Simulation summary

According to DFT (r2SCAN), TiSi2 (Fddd) (C54 structure with b shortest and c longest, loaded in isotropic tension) (remark: past the first instability in r2SCAN) has a lowest phonon frequency on a small supercell's q-grid at mean linear strain ε = 9% (zone-centre acoustic modes omitted, negative for an unstable mode) of 1.43 THz.